Computed values

Formula	Symmetry	System	Functional	Remark	Substitution energy [eV]
VPt2Pd6	Fmmm	Cu substituting for Pt, 1 in 6	r2SCAN+SOC	doubtful: it includes the strain energy of another functional's geometry	0.0
thortveitite-type Sc2Ge2O7	C2/m	Bi substituting for Ge, 1 in 6	rev-vdW-DF2	doubtful: it includes the strain energy of another functional's geometry	3.5
Mn2PtGe	P4/mmm	Zn substituting for Ge, 1 in 8	r2SCAN	-	-0.3
Ba3GeO5	P-43m	Na atom occupying a Ba lattice site (NaBa), site fraction 1/12	r2SCAN+D3(BJ)	-	3.9
ordered Cd0.5Hg0.125Zn0.375Se	P3m1	S atom occupying a Se lattice site (SSe) (site 4 of 8), site fraction 1/24	HSE06	doubtful: it includes the strain energy of another functional's geometry	-0.1
Ca2Ir3RhP4	C222	Te atom occupying a P lattice site (TeP) (site 1 of 3), site fraction 1/12	PBEsol	-	2.7
M-YTaO4	C2/c	V substituting for Ta, 1 in 4	r2SCAN	doubtful: two programs disagree under PBEsol	2.0
Cu3AsS4	I-42m	P substituting for As, 1 in 4	PET-OMAD-S (machine-learned potential)	-	-0.6